Computed values

Mo2WTaP4 (space group Pmm2) by DFT-PBEsol → formation energy per atom -0.75 eV per atom
Ga4Ge3 (space group C2/m) by PW91 (remark: doubtful: it includes the strain energy of another functional's geometry) → formation energy per atom 0.13 eV per atom